* interstitial O in amorphous In-Ga-Zn oxide (In:Ga:Zn = 1:3:6), at a site where it rests at charge 0 as a peroxide ion, with O bonded to Zn at 1.92 Å, Zn at 1.95 Å, Zn at 2.24 Å, and O bonded to Zn at 1.98 Å, Zn at 2.10 Å, Fermi level at the conduction band minimum, against ½O2: HSE06 (relaxed in HSE06) (remark: a learned potential made the glass; not checked against measurements, and a related check on crystals missed; one site in one model; includes a lasting rearrangement of the glass) formation energy at charge -1 -0.35 eV, formation energy at charge -2 -1.71 eV